Calculations on the (100) surface of Tl2HSBr (P21/m) (6.0 Å film) with N12 yield a calculated electronic band gap of 2.38 eV.
Calculations on the (001) face of monoclinic intermetallic Pd$_{5}$Al$_{2}$ (C2/c, No. 15) (t$_{film}$ = 7.1 Å) with r2SCAN yield a calculated electronic band gap of 0.00 eV.
Calculations on the (110) face of tetragonal La$_{2}$O (lanthanum oxide) (P4/mmm, No. 123) (t$_{film}$ = 10.2 Å) with HSE06 yield a calculated electronic band gap of 0.00 eV.
Calculations on Cs3TeO4F (P-43m) with DD-PBE0 yield a calculated electronic band gap of 7.34 eV.
With r2SCAN, we obtain for the (010) surface of RuRh2Co2Al5 (Cm) (8.2 Å film) a calculated electronic band gap of 0.00 eV.
Calculations on orthorhombic KLi$_{2}$As (potassium lithium arsenide) (Pmmn, No. 59) with PBEsol yield a calculated electronic band gap of 0.72 eV.
Calculations on the (100) surface of LiSr2RuO6 (I4/m) (10.9 Å film) with r2SCAN+rVV10 yield a calculated electronic band gap of 0.00 eV.
Calculations on orthorhombic intermetallic TaV$_{3}$Co$_{2}$ (Fmm2, No. 42) with HSEsol yield a calculated electronic band gap of 0.00 eV.
With r2SCAN+rVV10, we obtain for alpha-SnSe (Pnma) a calculated electronic band gap of 0.77 eV. When SnSe (Pnma) is measured, the band gap is 0.9 eV (approximate).
With TASK, we obtain for the (010) face of monoclinic SrAgCrTe$_{3}$ (strontium silver chromium telluride) (P2$_{1}$/m, No. 11) (t$_{film}$ = 8.4 Å) (remark: doubtful: the gap is so narrow that the bands may be crossed or inverted) a calculated electronic band gap of 0.07 eV.
Calculations on the (100) face of orthorhombic intermetallic ZrPd$_{2}$Cu (Pmmn, No. 59) (t$_{film}$ = 9.1 Å) with HISS+SOC yield a calculated electronic band gap of 0.00 eV.
With HSE12s, we obtain for the (10-10) face of rhombohedral intermetallic Pd$_{5}$Sn (R32, No. 155) (t$_{film}$ = 5.5 Å) a calculated electronic band gap of 0.00 eV.